underdense amorphous InGaZnO4 of density 5.24 g/cm³, Ga atom (bonded to 4 O; 3.09 Å from the defect) at interstitial H (charge -1; as H on metal; nearest metals Ga at 1.5 Å, Ga at 2.8 Å, Zn at 3.0 Å, Ga at 3.1 Å and Zn at 3.7 Å); r2SCAN (remark: such values missed their lab check; a learned potential made the glass; usually not the lowest form at this charge); quadrupole coupling C_Q of ⁷¹Ga -13.9 MHz; field-gradient asymmetry η 0.83